Computed values

r²SCAN+rVV10 run on TiN (100), bare, reaction RuCpEt(CO)2 → Ru(C5H5)Et(CO)* + CO* (RuCpEt(CO)2 = dicarbonyl(cyclopentadienyl)(ethyl)ruthenium) at a full inhibitor layer of acetic acid (bound by AcOH → C2H3O2* + ½ H2; 5.6 per nm²), less one molecule per cell,, A = 1.78 nm² per cell finished: Bader net atomic charge of the reacting Ti at the saddle point = 1.83 e, Bader net atomic charge of the reacting Ru at the saddle point = 0.82 e, Bader net atomic charge of the reacting C at the saddle point = 0.90 e